hexagonal La<sub>2</sub>O<sub>3</sub>, pair made of a F atom occupying an O lattice site and a Ge atom occupying a La lattice site, charge +1, spin 1/2, on the O site with 6 La at a mean 2.73 Å, about Cs symmetry, nucleus: La with 7 O at 2.34 to 2.70 Å, 3.48 Å from the atom with the most spin by HSE (remark: this charge is never the stable one; the isotropic part lacks core polarization) → isotropic ¹³⁹La hyperfine coupling a 15.6 MHz, axial ¹³⁹La hyperfine coupling b (A∥ = a + 2b) 0.59 MHz